Within DFT (PBEsol), TiNbRu2Co2 [Imm2] is found to have an electronic density of states near the Fermi level (within about 0.2 eV) of 1.216 states/eV per atom.
Within PET-OMat-S (machine-learned potential), Cl4CsIn2Tl [P2/m] (with the lattice vectors of RbTlIn2Cl4) is found to have a bulk modulus K of 20 GPa.
Within HSE06 hybrid DFT, HfZr2CrN4 [C2] is found to have an electronic density of states near the Fermi level (within about 0.4 eV) of 0.239 states/eV per atom, an electron spin polarization in an energy window around E_F of -1.07 % and a highest spin moment of any atom of 2.905 μ_B.
C9H5N [P-1] (at 1.5 GPa) was studied in rVV10 (remark: without LO-TO splitting), where its maximum zone-center phonon frequency (no LO-TO splitting) equals 3143 cm^-1.
Within MACE-MPA-0 (machine-learned potential), NbCo3Ti2 [P4/mmm] (remark: without LO-TO splitting) is found to have a maximum zone-center phonon frequency (no LO-TO splitting) of 269 cm^-1.
CuScSe2 [P3m1] was studied in PET-OMat-S (machine-learned potential), where its elastic tensor component C44 equals 25.74 GPa, its Poisson's ratio ν_H in the Hill approximation equals 0.317, its longitudinal sound velocity v_l (polycrystalline) equals 4.588 km/s, its polycrystalline transverse sound velocity equals 2.374 km/s and its θ_D^el equals 285.6 K.
C3H5N3O8 [Cmc21] (at a pressure of 2 GPa) was studied in r²SCAN+D3(BJ) (remark: without LO-TO splitting), where its maximum zone-center phonon frequency (no LO-TO splitting) equals 3210 cm^-1.
AlBi2O6Ti [R3] was studied in MACE-MPA-0 (machine-learned potential), where its G_Hill equals 42.60 GPa, its Young's modulus E in the Hill approximation equals 113.6 GPa, its elastic tensor component C11 equals 210.2 GPa, its elastic tensor component C12 equals 121.4 GPa, its elastic tensor component C13 equals 63.19 GPa and its elastic tensor component C33 equals 148.1 GPa.